| compound | symmetry | theory | mean interband ε2 from 800 to 2500 nm |
|---|---|---|---|
| ZrTa3Ru4 | Pmmm, No. 47 | r²SCAN | 39 |
| Sr2Pd6As3 | P-62m, No. 189 | r²SCAN | 30 |
| Sc4Sb2PSe | P2/m, No. 10 | r²SCAN | 9.0 |
| HfTaAs | Pnma | r²SCAN | 35 |
| Y6ScS8 | Fm-3m, No. 225 | r²SCAN | 5.8 |
| ScFeRuP2 | I-4m2, No. 119 | r²SCAN | 26 |
| Ni2RuIr | Cm | r²SCAN | 94 |
| Y3Mg3PdGe2 | P-62m | r²SCAN | 23 |
| La2MgRh4Ga3 | P-4m2, No. 115 | r²SCAN | 39 |
| HfZr3Pd12 | P4/mmm, No. 123 | r²SCAN | 12 |
| FeNi3B2 | Fmm2, No. 42 | r²SCAN | 38 |
| BaAgAl6 | P4/mmm, No. 123 | r²SCAN | 28 |
| Ba2Au3SnSb4 | P-4m2 | r2SCAN+rVV10 | 20 |
| Zr2PdC | Cmcm, No. 63 | r²SCAN | 32 |
| BaCaSi2 | Amm2 | r²SCAN | 8.9 |
| Mn2FeAl3 | P4/mmm, No. 123 | r²SCAN | 37 |
| PtGa2Al6 | Immm, No. 71 | r²SCAN | 21 |
| Pd3PtAu4 | I4/mmm, No. 139 | r²SCAN | 28 |
| Nb2IrSi2 | C2/m, No. 12 | r²SCAN | 37 |
| TaVGe4 | C2/m, No. 12 | r²SCAN | 26 |
| SrMg4Au5 | P4/mmm | r²SCAN | 35 |
| LaNiIrAs2 | P4/nmm | r²SCAN | 30 |
| TiRu3Ga2 | P4/mmm | r²SCAN | 11 |
| Pd12Ga3Al | P4/mmm, No. 123 | r²SCAN | 27 |
| Y3Rh2IrSn3 | P-62m, No. 189 | r²SCAN | 21 |
| Pd2PtCu5 | I4/mmm, No. 139 | r²SCAN | 34 |
| Mo6Cr7 | R-3m, No. 166 | r²SCAN | 64 |
| HfTiAuN | Cmcm, No. 63 | r²SCAN | 35 |
| LaAu4Al8Si | P4mm, No. 99 | r²SCAN | 40 |
| BaCaGe4 | Immm, No. 71 | r²SCAN | 22 |
| SrIrSn3 | I4mm, No. 107 | r²SCAN | 36 |
| Sr2Zn4Sn3Bi | P-4m2 | r²SCAN | 16 |